First-principles data

Formula; Symmetry; System; Method; Remark; Result; lab value
Sn6H16O4P2; #2; +0.75% biaxial strain in the (100) plane; rVV10; doubtful: it relaxed to a cell whose proportions differ from the given one's by over 8%; "hole effective mass m_h* harmonically averaged over directions 1.458 mₑ; strain-induced change in total energy 0.173 meV atom⁻¹; average in-plane stress (tensile positive) 0.262 GPa"; -
Sc4InAl2N7; #166; -; MS-PBEl; -; hole effective mass m_h* harmonically averaged over directions 0.630 mₑ; -
trigonal Se; P3121; +3% shear strain between [11-20] and [0001]; r2SCAN+D3(BJ); doubtful: it relaxed to a cell whose proportions differ from the given one's by over 8%; "hole effective mass m_h* harmonically averaged over directions 0.338 mₑ; median photon energy hν for optical transitions 3.390 eV; strain-induced change in total energy 1.675 meV atom⁻¹; shear stress 0.656 GPa"; unstrained Se (trigonal, P3121): hole mass 1.4 m_e (density-of-states)
digallium pentatelluride; #15; -; HLE16; -; hole effective mass m_h* harmonically averaged over directions 0.951 mₑ; -
LaKSeTe; R3m; -; WC; -; hole effective mass m_h* harmonically averaged over directions 0.569 mₑ; -
tungsten trisulphide; #60; at 0.5 GPa; TM; -; hole effective mass m_h* harmonically averaged over directions 1.461 mₑ; -
C4H8N2O4; #12; +1.2% shear strain between [100] and [010]; LDA; doubtful; hole effective mass m_h* harmonically averaged over directions 5.700 mₑ; -
SbNO; I212121; -4.5% uniaxial strain along [001]; PBEsol; -; "hole effective mass m_h* harmonically averaged over directions 2.479 mₑ; strain-induced change in total energy 1.642 meV atom⁻¹; uniaxial stress (tension positive) -0.575 GPa"; -
Cs2NaFeBr6; #225; -; vdW-DF2; "not the ground state; doubtful"; hole effective mass m_h* harmonically averaged over directions 1.339 mₑ; -
tin(IV) sulfide; #227; at 2 GPa; LDA; -; hole effective mass m_h* harmonically averaged over directions 0.780 mₑ; -
Ag3TeO3F3; #146; -; r2SCAN; doubtful; hole effective mass m_h* harmonically averaged over directions 1.540 mₑ; -
CHF3; #173; at 8 GPa; HSE06+D3; doubtful; hole effective mass m_h* harmonically averaged over directions 6.250 mₑ; -
Pb3Be3S2Se4; #8; +1.5% uniaxial strain along [010], other dimensions held; TASK; -; hole effective mass m_h* harmonically averaged over directions 0.746 mₑ; -
ordered Ga0.875Al0.125Te0.25Se0.75; #156; -2% uniaxial strain along [1-100]; rev-vdW-DF2; -; "hole effective mass m_h* harmonically averaged over directions 0.271 mₑ; strain-induced change in total energy 2.829 meV atom⁻¹; uniaxial stress (tension positive) -1.589 GPa"; -
perovskite MgGeO3; Pnma; -; mBJ; -; hole effective mass m_h* harmonically averaged over directions 1.701 mₑ; -
scandium oxyiodide; #13; on the lattice of FeOI; rVV10; -; hole effective mass m_h* harmonically averaged over directions 0.702 mₑ; -